DFT results

r²SCAN+U run on orthorhombic B1 Mn1 O4 Sr1 (#62) finished: Curie temperature = 18 K, mean field temperature = 90 K, Curie Weiss temperature = 90 K, magnon bandwidth = 25 meV, spin wave stiffness = 5.5 meV Å², exchange stiffness = 0.11 pJ/m
r2SCAN meta-GGA run on tetragonal Fe1 Pt5 Ti4 (#123) finished: interband ε2 (0.5 eV) = 69, interband ε2 (0.75 eV) = 41, interband ε2 (1 eV) = 33, interband ε2 (1.25 eV) = 27, interband ε2 (1.5 eV) = 20, interband ε2 (2 eV) = 17
r2SCAN meta-GGA run on orthorhombic Au7 Ca3 Si4 (#44) finished: colour CIELAB (L*) = 77, colour CIELAB (a*) = 2, colour CIELAB (b*) = -1, colour CIELAB (C*) = 3
r2SCAN meta-GGA run on rhombohedral Au6 Ge1 Zn8 (#148) finished: interband ε2 (0.5 eV) = 120, interband ε2 (0.75 eV) = 56, interband ε2 (1 eV) = 38, interband ε2 (1.25 eV) = 34, interband ε2 (1.5 eV) = 34, interband ε2 (2 eV) = 20
r²SCAN+U run on Cr2P3TeO12 (Cc) finished: volume = 12.7 Å³/atom
r²SCAN+rVV10 run on orthorhombic Ba2 Ca1 O1 Sb2 Sr1 (#71) finished: electrons per atom (filled shells, Ba 5p) = 6.0, band centre from the valence band top (filled shells, Ba 5p) = -13.46 eV, electrons per atom (filled shells, Sb 5s) = 1.8, band centre from the valence band top (filled shells, Sb 5s) = -8.12 eV, electrons per atom (filled shells, Sb 5p) = 4.9, band centre from the valence band top (filled shells, Sb 5p) = -1.26 eV
r2SCAN meta-GGA run on cubic P1 Pt1 S1 (#198) finished: electrons per atom (filled shells, Pt 5d) = 8.7, band centre from the Fermi level (filled shells, Pt 5d) = -4.74 eV, electrons per atom (filled shells, P 3p) = 3.2, band centre from the Fermi level (filled shells, P 3p) = -5.66 eV, electrons per atom (filled shells, S 3p) = 4.4, band centre from the Fermi level (filled shells, S 3p) = -5.37 eV
r2SCAN meta-GGA run on rhombohedral Au4 Ca1 Mg1 Y2 (#166) finished: interband ε2 (3 eV) = 8.0, interband ε2 (5 eV) = 5.6